DFT results

α-cristobalite SiO2(101) with 4.9 Q3 silanols (single Si-OH) per nm², reaction O-SiH2(NHtBu)* + O3 → O-SiH(NHtBu)(OOOH)* (oxidant's insertion; following O-H* + SiH2(NHtBu)2 → O-SiH2(NHtBu)* + tBuNH2; the grafted Si is bonded to one O of the surface), slab model with a 1.63 nm² lateral cell | rev-vdW-DF2//r²SCAN+rVV10 (remark: not checked against measurements) | E_ads before reaction (negative = bound): -0.25 eV | E(product) − E(separated reactants): -3.38 eV | best-site reaction energy, separated reactants to product (best of the sites found): -3.58 eV